O-MoOF3*-bearing amorphous HfO2 surface with 6.7 OH per nm², made by O-H* + MoOF4 → O-MoOF3* + HF, reaction MoOF3* + H2 → MoHOF2* + HF, 1.19 nm² slab cell, gas phase at 10 Pa | transition-state theory on r2SCAN+rVV10 (remark: not checked against measurements; one patch of a glass that a learned potential made; the precursor's own reaction is doubtful; with estimated vibrations) | Arrhenius activation energy for product desorption into the gas phase at 250 °C 0.56 eV | log10 A (s⁻¹) for desorption of the gaseous product at 250 °C 16.2 | log10 of the rate coefficient for desorption of the gaseous product in s⁻¹ at 250 °C 10.8